formula	symmetry	system	functional	remark	minimum principal value of the onsite force-constant tensor Φii of the rhodium atom [eV/Å²]	intermediate principal value of the onsite force-constant tensor Φii of the rhodium atom [eV/Å²]	on-site force constant of Rh along the stiffest direction [eV/Å²]
wurtzite gallium nitride	P63mc	Rh at the Ga position (RhGa), net charge +2 e	PBEsol	from a small supercell, whose images affect the defect strongly	18.2	20.4	20.4
diamond-cubic Ge	Fd-3m	Rh on Ge's site, charge -1	r2SCAN	rough, as its electronic state depends on the k-points	13.2	13.4	19.1
α-aluminum oxide	-	Rh at the Al position (RhAl), neutral charge state	r2SCAN	-	39.6	42.4	42.4